Within PBE0-D3(BJ)//ωB97X-D3(BJ), the gas-phase protolysis SiH3N(CH3)2 + PH3 → CH3N(CH3)SiH2PH2 + H2 is found to have a reaction enthalpy at 298 K of -18.9 kJ/mol.
the gas-phase ligand exchange WO2Cl2 + In(CH3)3 → WO2(CH3)Cl + In(CH3)2Cl was studied in r2SCAN-D4//ωB97X-D3(BJ) (remark: not checked against measurements), where its reaction enthalpy at 298 K equals -44.0 kJ/mol.
Within ωB97M-V//ωB97X-D3(BJ), the gas-phase ligand exchange VOCl₃ + (CH₃)₃CNH₂ → VO((CH₃)₃CNH)Cl₂ + HCl (remark: this method missed its lab check on transition metals' reaction enthalpies) is found to have a reaction enthalpy at 298 K of -8.6 kJ/mol, a Gibbs energy of reaction at 100 °C and 1 bar of 0.6 kJ/mol, a Gibbs energy of reaction at 200 °C and 1 bar of 3.5 kJ/mol, a Gibbs energy of reaction at 300 °C and 1 bar of 6.3 kJ/mol and a Gibbs energy of reaction at 400 °C and 1 bar of 9.1 kJ/mol.
the CpRu(CO)2(C2H5) + CH₃SH gas-phase protolysis to Ru(C₂H₅)(CH₃S)(CO)₂ + CpH was studied in PW6B95-D3(BJ)//ωB97X-D3(BJ) (remark: the same calculation in ωB97M-V missed its lab check on transition metals' reaction enthalpies), where its reaction enthalpy at 298 K equals 127.8 kJ/mol.
Within PW6B95-D3(BJ)//ωB97X-D3(BJ), the gas-phase ligand exchange Pt(CH3)3Cp + SiH3N(CH3)2 → Pt(N(CH3)2)(CH3)2Cp + SiH3CH3 (remark: not checked against measurements) is found to have a reaction enthalpy at 298 K of 69.3 kJ/mol.
Within r2SCAN-D4//ωB97X-D3(BJ), gas-phase abstraction from RuOF₄ by GeH₃ to form RuOF₃ and GeH₃F (remark: the same calculation in ωB97M-V missed its lab check on transition metals' reaction enthalpies) is found to have a reaction enthalpy at 298 K of -193.7 kJ/mol.
Within PW6B95-D3(BJ)//ωB97X-D3(BJ), the gas-phase oxidative addition Rh(C2H4)Cp + HBr → RhH(C2H4)CpBr (remark: the same calculation in ωB97M-V missed its lab check on transition metals' reaction enthalpies) is found to have a reaction enthalpy at 298 K of -150.1 kJ/mol.
Within r2SCAN-D4//ωB97X-D3(BJ), the gas-phase formation of WH₄Cl and HCl from WH₃Cl₂ and H₂ by protonolysis (remark: the same calculation in ωB97M-V missed its lab check on transition metals' reaction enthalpies; strong spin-orbit coupling is left out) is found to have a reaction enthalpy at 298 K of 148.3 kJ/mol.
the gas-phase protolysis Ni(Me-amd)2 + HI → Ni(Me-amd)I + HMe-amd (HMe-amd: N,N'-dimethylacetamidine, Me-amd: N,N'-dimethylacetamidinate) was studied in PBE0-D3(BJ)//ωB97X-D3(BJ) (remark: the same calculation in ωB97M-V missed its lab check on transition metals' reaction enthalpies), where its reaction enthalpy at 298 K equals -54.9 kJ/mol.
Within CCSD(T)//ωB97X-D3(BJ), the gas-phase addition MoO2Br2 + HF → MoO(OH)Br2F (remark: not checked against measurements) is found to have a reaction enthalpy at 298 K of 16.3 kJ/mol.
Within PBE0-D3(BJ)//ωB97X-D3(BJ), the vapor-phase ligand metathesis of RuOF₄ with AlI₃ giving RuOF₃I and AlFI₂ (remark: not checked against measurements) is found to have a reaction enthalpy at 298 K of -105.5 kJ/mol.
Within CCSD(T)//ωB97X-D3(BJ), the gas-phase formation of GeH₃NHN(CH₃)₂ and H₂ from GeH₄ and (CH₃)₂NNH₂ by protonolysis is found to have a reaction enthalpy at 298 K of 5.7 kJ/mol.
the vapor-phase ligand metathesis of MoO₂F₂ with TiCl₄ giving MoO₂ClF and TiCl₃F was studied in PBE0-D3(BJ)//ωB97X-D3(BJ) (remark: not checked against measurements), where its reaction enthalpy at 298 K equals -24.4 kJ/mol.
the gas-phase ligand exchange Ni(CH2CHCH2)Cp + In(CH3)3 → Ni(CH3)Cp + In(CH2CHCH2)(CH3)2 was studied in CCSD(T)//ωB97X-D3(BJ) (remark: not checked against measurements; a large T1 diagnostic), where its reaction enthalpy at 298 K equals 163.3 kJ/mol.
Within PW6B95-D3(BJ)//ωB97X-D3(BJ), the vapor-phase ligand metathesis of TiHCl₃ with BH₃ giving TiH₂Cl₂ and BH₂Cl (remark: not checked against measurements) is found to have a reaction enthalpy at 298 K of 96.0 kJ/mol.
the gas-phase abstraction Cu(P(CH3)3)(acac) + H → Cu(CH3C(O)CHC(CH2)O)(P(CH3)3) + H2 (acac: acetylacetonate) was studied in r2SCAN-D4//ωB97X-D3(BJ) (remark: the same calculation in ωB97M-V missed its lab check on transition metals' reaction enthalpies), where its reaction enthalpy at 298 K equals -57.3 kJ/mol.
the vapor-phase ligand metathesis of Ti(CH₃)Cl₃ with AlI₃ giving Ti(CH₃)Cl₂I and AlClI₂ was studied in ωB97M-V//ωB97X-D3(BJ) (remark: not checked against measurements), where its reaction enthalpy at 298 K equals 5.3 kJ/mol, its Gibbs energy of reaction at 100 °C and 1 bar equals -1.8 kJ/mol, its Gibbs energy of reaction at 200 °C and 1 bar equals -3.8 kJ/mol, its Gibbs energy of reaction at 300 °C and 1 bar equals -5.7 kJ/mol and its Gibbs energy of reaction at 400 °C and 1 bar equals -7.7 kJ/mol.
Within PBE0-D3(BJ)//ωB97X-D3(BJ), the gas-phase protolysis Ir(acac)(cod) + HN(CH3)2 → Ir(N(CH3)2)(cod) + Hacac (Hacac: acetylacetone (enol), acac: acetylacetonate, cod: 1,5-cyclooctadiene) (remark: the same calculation in ωB97M-V missed its lab check on transition metals' reaction enthalpies) is found to have a reaction enthalpy at 298 K of 152.6 kJ/mol.
the vapor-phase ligand metathesis of MoHCl₄ with SiH₄ giving MoH₂Cl₃ and SiH₃Cl was studied in r2SCAN-D4//ωB97X-D3(BJ) (remark: not checked against measurements), where its reaction enthalpy at 298 K equals -20.8 kJ/mol.
Within r2SCAN-D4//ωB97X-D3(BJ), the gas-phase oxidative addition CuCp + HI → CuHCpI (remark: the same calculation in ωB97M-V missed its lab check on transition metals' reaction enthalpies; a species has a lower, rearranged form; a species is a high-lying triplet, not what would really form) is found to have a reaction enthalpy at 298 K of -38.9 kJ/mol.
Within r2SCAN-D4//ωB97X-D3(BJ), the gas-phase reaction of the precursor Ir(hfac)(CO) with the co-reactant HCl, giving IrH(hfac)Cl(CO) by oxidative addition (hfac: hexafluoroacetylacetonate) (remark: the same calculation in ωB97M-V missed its lab check on transition metals' reaction enthalpies) is found to have a reaction enthalpy at 298 K of -205.4 kJ/mol.
Within PBE0-D3(BJ)//ωB97X-D3(BJ), the vapor-phase ligand metathesis of B(CH₂CH₃)(CH₃)₂ with Zn(C₂H₅)₂ giving B(CH₂CH₃)₂(CH₃) and Zn(C₂H₅)(CH₃) (remark: not checked against measurements) is found to have a reaction enthalpy at 298 K of -11.3 kJ/mol.
the gas-phase protolysis Rh(MeCp)(chd) + HI → Rh(chd)I + MeCpH (MeCpH: 1-methylcyclopentadiene, chd: 1,3-cyclohexadiene) was studied in ωB97M-V//ωB97X-D3(BJ) (remark: this method missed its lab check on transition metals' reaction enthalpies), where its reaction enthalpy at 298 K equals 61.9 kJ/mol, its Gibbs energy of reaction at 100 °C and 1 bar equals 43.8 kJ/mol, its Gibbs energy of reaction at 200 °C and 1 bar equals 39.4 kJ/mol, its Gibbs energy of reaction at 300 °C and 1 bar equals 35.1 kJ/mol and its Gibbs energy of reaction at 400 °C and 1 bar equals 31.1 kJ/mol.
Within PW6B95-D3(BJ)//ωB97X-D3(BJ), the gas-phase oxidative addition of HI to the acetylacetonate complex Ir(C₂H₄)(acac), yielding the iodine-bearing product IrH(C₂H₄)(acac)I (acac: acetylacetonate) (remark: the same calculation in ωB97M-V missed its lab check on transition metals' reaction enthalpies) is found to have a reaction enthalpy at 298 K of -221.4 kJ/mol.